crystal, symmetry, functional, electron effective mass averaged in the layer plane [m_0]
Y2GeI2, R-3m, r2SCAN+rVV10, 0.26
Al1 Bi1 S3, Ama2, r2SCAN+rVV10, 0.77
Br1 Nb1 S1, R3m, r2SCAN+D4, 1.14
gallium(II) selenide (GaSe), P-3m1, r2SCAN+D4, 0.14